Simulation summary

crystal & space group & system & theory & remark & substitution energy [eV] \\
\hline
In$_3$AlP$_2$Sb$_2$ & Pm & Sn substitutional on P (next to 1 Al and 3 In), substituted fraction x = 1/8 & r2SCAN meta-GGA & - & 1.56 \\
In$_4$Ga$_3$P$_6$As & R3m & Si substitutional on P (site 1 of 6), substituted fraction x = 1/18 & r2SCAN meta-GGA & - & 1.56 \\
Nb$_3$Mo$_3$CoAl & R3 & Fe substitutional on Co, substituted fraction x = 1/4 & SOGGA & doubtful: it includes the strain energy of another functional's geometry & 0.00 \\
CdHgTe$_2$ & P3m1 & Au substitutional on Hg (site 2 of 2), substituted fraction x = 1/8 & r2SCAN meta-GGA & - & 0.71 \\
In4BiTe2 & I41/amd & Pb substituting for Bi, 1 in 4 & PET-OMAD-S (machine-learned potential) & - & 0.09 \\
Zr$_2$Ta$_2$WC$_5$ & C2/m & Ti substitutional on Zr, substituted fraction x = 1/6 & PET-OMat-S (machine-learned potential) & - & 0.23 \\
Cs$_3$KS$_2$ & P$\bar{4}$m2 & Rb substitutional on Cs (site 2 of 3), substituted fraction x = 1/12 & HSE06 hybrid DFT & doubtful: it includes the strain energy of another functional's geometry & -0.01 \\
ScMn$_4$Al$_8$ & C2/m & Tl substitutional on Al (12-fold site), substituted fraction x = 1/16 & optB86b-vdW & doubtful: it includes the strain energy of another functional's geometry & 2.30 \\
CuAu-type CuInS$_2$ & - & Pd substitutional on In, substituted fraction x = 1/8 & DFT-LDA & doubtful: it includes the strain energy of another functional's geometry & 1.79 \\
ScNiZn$_4$ & Pmma & La substitutional on Sc, substituted fraction x = 1/4 & N12 & doubtful: it includes the strain energy of another functional's geometry & 0.06 \\
Ga$_5$Al$_3$As$_7$Sb & Pm & Sn substitutional on Al (site 1 of 3), substituted fraction x = 1/6 & DFT (PBEsol) & doubtful & 1.34 \\
Hg2ZnSTe2 & I-4m2 & Sb substituting for S, 1 in 5 & r2SCAN+D4 & - & 1.15 \\
CaNi$_4$Au$_8$ & C2/m & Ga substitutional on Au (14-fold site), substituted fraction x = 1/16 & HSE06 hybrid DFT & - & -0.57 \\
Zr$_5$In & P$\bar{6}$2m & Cd substitutional on In, substituted fraction x = 1/6 & MS-B86bl & doubtful: it includes the strain energy of another functional's geometry & 0.65 \\
CsSiP2O7F & P21 & Sn substituting for P (site 2 of 2), 1 in 8 & r2SCAN+D3(BJ) & - & 6.65 \\
NaCl-type GaTe & - & Fe substitutional on Ga, substituted fraction x = 1/27 & r2SCAN meta-GGA & doubtful & 0.52 \\